## Ti5GeSi2 (Fmmm)
r2SCAN-L results
density of states within about 0.4 eV of the Fermi level: 1.035 states/eV per atom

## Sr4Pt2Au (R-3m), gallium on the platinum site, with 12.5% gallium
DFT-PBEsol results
density of states within about 0.4 eV of the Fermi level: 0.566 states/eV per atom

## purple plague (gold dialuminide), cadmium on the aluminum site, 1-in-16 replacement
hybrid DFT (HSE06) results
density of states within about 0.4 eV of the Fermi level: 0.261 states/eV per atom

## LaHfRh2 (P4/mmm), neutral missing hafnium atom, 32 atoms/cell
DFT-PBEsol results
density of states within about 0.4 eV of the Fermi level: 0.737 states/eV per atom